Simulation summary

When the rearrangement of Hf(NH)Br* into Hf(HBr)N* on the Hf/N termination of HfN(100) is calculated with harmonic transition-state theory on RPBE//rev-vdW-DF2 (remark: the path's real top is probably higher; only an estimate, as no saddle converged), the decadic logarithm of the forward rate coefficient in s⁻¹ at 200 °C is -18.9, the decadic logarithm of the forward rate coefficient in s⁻¹ at 300 °C is -13.2, the decadic logarithm of the forward rate coefficient in s⁻¹ at 400 °C is -9.2 and the decadic logarithm of the backward rate coefficient in s⁻¹ at 300 °C is 12.8.